crystal & symmetry & system & experimental value & theory & remark & result \\
\hline
Ba$_{2}$RuTlO$_{6}$ & Fm-3m & - & - & optB88-vdW & not the ground state & ΔH$_{f}$ -2.09 eV atom⁻¹ \\
Nb$_{2}$Ru & I4/mcm & - & - & WC & - & electronic DOS in a window of about ±0.2 eV centered on the Fermi energy 1.068 states/eV per atom \\
Hf$_{2}$GeN & P6$_{3}$/mmc & in the unit cell of Ti$_{2}$GeN & - & TM & - & electronic DOS in a window of about ±0.2 eV centered on the Fermi energy 0.284 states/eV per atom \\
rock-salt ZrN & Fm-3m & -3% biaxial strain in the (111) plane & - & r²SCAN & - & basal-plane ρλ 6.990 10⁻¹⁶ Ω m²; (ρλ)_c 6.926 10⁻¹⁶ Ω m²; E$_{strain}$ 31.29 meV/atom; avg. in-plane stress (+ = tension) -14.77 GPa \\
VMnIrNi & Pmmm & - & - & PBEsol+DMFT & - & highest long-lived on-site d-electron moment in the paramagnetic (PM) phase 2.250 μ_B; maximum short-time (τ = 0) d-shell moment 2.877 μ_B \\
Ca3W2N6 & I4/mmm & - & - & r²SCAN & - & elastic stiffness coefficient c$_{33}$ 217.5 GPa; elastic stiffness coefficient c$_{44}$ 43.20 GPa; ν$_{VRH}$ 0.307; polycrystalline P-wave velocity 6.144 km s⁻¹; isotropic aggregate V$_{S}$ 3.244 km s⁻¹; θ$_{D}$^el 453.4 K \\
BaIrNiAg & R3m & - & - & GGA-PBEsol & - & θ$_{D}$^el 199.5 K \\
GeSe$_{2}$ & P3$_{1}$21 & - & GeSe2 (amorphous): optical gap 2.1 eV (298 K) & HSE & - & computed bandgap energy 2.11 eV \\
RbK2InCl4 & P2/m & - & - & r²SCAN & - & average electron effective mass 0.70 m0 \\
antifluorite Mg$_{2}$C & - & +1.5% (110) biaxial strain & - & r²SCAN+D4 & - & lowest optical phonon frequency at Γ (imaginary shown as negative) 363.7 cm⁻¹; orientationally averaged electronic relative permittivity ε$_{r}$,∞ 7.895; polarization-averaged long-wavelength refractive index 2.810 \\
LiY$_{2}$O$_{3}$H & Immm & - & - & r²SCAN & without LO-TO splitting & highest Γ-point phonon frequency 1643 cm⁻¹ \\
CdI2-type SiS$_{2}$ & P-3m1 & - & - & r²SCAN0 & - & computed bandgap energy 3.22 eV \\
In2Al4P5Sb & P3m1 & - & - & GGA-PBEsol & - & cell volume per atom 23.4 A^3/atom \\
Sc$_{4}$Al$_{3}$InO$_{12}$ & P-1 & - & - & HSE & - & cell volume per atom 9.9 A^3/atom \\
CoPd$_{2}$Ni & P4/mmm & - & - & GGA-PBEsol & - & cell volume per atom 12.7 A^3/atom \\
Zr$_{2}$Ti$_{3}$Ir & R-3m & - & - & GGA-PBEsol & - & bulk elastic modulus 147 GPa \\